Calculated properties

| compound | space group | system | theory | remark | result |
|---|---|---|---|---|---|
| a 6-atom Al cluster on a free monolayer of MoS2, with one top S in 16 missing | - | lowest form found, unreacted with the surface | r²SCAN+rVV10 | this method missed its lab check | energy per atom above the bulk-metal reference 0.88 eV; binding energy per atom relative to free atoms (positive = bound) 2.86 eV |
| ferroelectric LiTaO3 | R3c | N on O's site, in the growth that favours it most, with chemical potentials relative to the elements of -1.03 eV for N and -3.8 eV for O | r²SCAN with HSE06 band edges | not checked against measurements | formation energy with the Fermi level at midgap 2.02 eV |
| α-cristobalite SiO₂(101) slab with single (Q3) silanols at a coverage of 4.9 nm⁻² | - | N atom (in C6H19HfInN3O2; bonded to 2 C and Hf; one of 2 alike) of the adsorbed product of the step In-O-H* + Hf(NMe2)4 → In-O-Hf(NMe2)3* + HNMe2 (earlier: InMe3 binds at O-H and loses Me as CH4, then H2O replaces the grafted group's Me with OH, releasing CH4 (twice)), adsorption density 0.61 nm⁻² | PBEsol ΔSCF on r²SCAN+rVV10 geometries | its lab check passed, but had no case like this; the product may have lower forms | N 1s XPS peak position on a binding-energy scale zeroed at the adsorbate-free surface's vacuum level and calibrated with one measured line 403.84 eV |
| single tantalum solute atom on a substitutional site 4.4 Å below the (111) surface of iridium | - | - | rev-vdW-DF2 | this method missed its lab check on pure metals | E_f(Ta_Ir) with respect to solid Ta and Ir -2.24 eV |
| Si substituting for Mo at the coincidence interface of tetragonal MoSi2(110) with TiN(001) | - | interface supercell with 6:12 surface cells, twist 1.7°, TiN strain components 2.7% and -3.8%, 1 antisite atom per 1.06 nm² | PBEsol | not checked against measurements; an idealized interface, with no sites tried inside the TiN | E_seg,min (from a substitutional site in bulk MoSi₂, negative if bound) -3.43 eV |
| step MoCl₅* + H* → MoCl₄* + HCl* on Mo₅Si₃(110) with Si termination | - | - | rev-vdW-DF2 | this method puts whole depositions too far uphill; a bond is so stretched that an adsorbate may be little more than its pieces | reaction energy for separately adsorbed reactants and products 0.78 eV |
| tetragonal CuAl₂ | I4/mcm | freestanding (110) thin film (t = 1.98 nm), 19 atomic layers thick, terminated on each side by Al 0.77 Å above the next Cu plane before relaxation, current in the [1-1-1] direction at 300 K | PBEsol on rescaled r²SCAN geometries | not checked against measurements | ballistic-limit G/W 23.5 G₀/nm; conductance per unit cross-section in the ballistic limit 0.918 ×10¹⁵ S/m²; area-normalized ballistic conductance relative to bulk 0.934; conductivity relative to bulk at the same constant relaxation time 0.786 |
| gas-phase protolysis Cu(dmap)2 + HCl → Cu(dmap)Cl + Hdmap | - | Hdmap: 1-dimethylamino-2-propanol, dmap: 1-dimethylamino-2-propoxide | PBE0-D3(BJ)//ωB97X-D3(BJ) | the same calculation in ωB97M-V missed its lab check on transition metals' reaction enthalpies | ΔH of reaction at 298 K -17.5 kJ/mol |
| Si(100)-(2×1):H with one H on each dimer atom | - | etch step (*Si)2Si(OH)2 + HF(g) → (*Si)SiF(OH)2 + *SiH (HF breaking the Si-Si back bond; once the site has reacted with 1 H2O), surface unit cell of 1.18 nm² | HSE06-D3(BJ)//r²SCAN+rVV10 | r2SCAN+rVV10 missed its lab check on barriers | activation energy from the adsorbed state 1.65 eV; ETS − E_separated reactants 1.26 eV; reverse activation energy 2.34 eV |
| monoclinic HfZrO₄ | P2₁ | La_Hf, ordered phase of the alloy | r2SCAN | - | QTAIM charge of the La atom with the defect in the +1 charge state 2.17 e; QTAIM charge of the La atom with the defect in the -1 charge state 2.14 e |
| reaction Ru(PhEt)(chd)* → Ru(chd)* + PhEt* on Ru(0001) | - | PhEt: ethylbenzene, chd: 1,3-cyclohexadiene | r²SCAN+rVV10//rev-vdW-DF2 | the same calculation in rev-vdW-DF2 missed its lab check; the path may rise further; only an estimate, as no saddle converged | barrier height from the adsorbed reactant to the transition state 1.47 eV; ETS relative to the gas-phase reactant -0.92 eV |
| reaction CoCp(CO)* → Co(CO)* + (Cp)* on Co/Si-terminated CoSi(100) | - | - | harmonic transition-state theory on optB88-vdW//rev-vdW-DF2 | the same calculation in rev-vdW-DF2 missed its lab check on barriers | log10 of the forward rate constant in s⁻¹ at 200 °C 1.0; log10 of the forward rate constant in s⁻¹ at 300 °C 3.2; log10 of the forward rate constant in s⁻¹ at 400 °C 4.8; log10 of the reverse rate constant in s⁻¹ at 300 °C, per site at unit coverages 9.8 |
| V2N | P-31m | Al on V's site, rich limits set by the pure elements or spontaneous vacancies, ignoring other compounds | r2SCAN | not checked against measurements | heat of solution of bulk aluminum at the V-rich limit 1.27 eV; heat of solution of bulk aluminum at the N-rich limit -0.38 eV |
| GaP | F-43m | Sn on Ga's site at the intrinsic stacking fault on (111), charge +1 | HSE06 on r²SCAN geometries (VASP) | not checked against measurements; uncertain by about 0.005 eV from the potential step across the fault | dopant segregation energy at the site closest to the fault plane, taken from the side of the polar fault with the lower dopant energy, negative values meaning segregation is favored -0.030 eV |
| short-circuited Zr/wz-Al₀.₆₇Sc₀.₃₃N/Zr heterostructure with all layers (0001)-oriented | - | 8 cation planes thick, ordered alloy with zigzag chains of the rarer cation, hcp Zr strained to fit the film, single domain, planes counted from the interface that the polarization points away from | r²SCAN+rVV10 | not checked against measurements; an interface reacted | average Bader charge of the cations in cation plane 1 1.45 e; average Bader charge of the cations in cation plane 2 2.21 e; average Bader charge of the cations in cation plane 3 2.23 e; average Bader charge of the cations in cation plane 4 2.23 e; average Bader charge of the cations in cation plane 5 2.23 e; average Bader charge of the cations in cation plane 6 2.23 e |
| gas-phase dissociative ionization e⁻ + Si(nPr)Cl2 → Si(nPr)Cl⁺ + Cl + 2 e⁻ | - | - | r²SCAN-D4//ωB97X-D3(BJ) | not checked against measurements | thermodynamic threshold energy at 0 K 11.58 eV |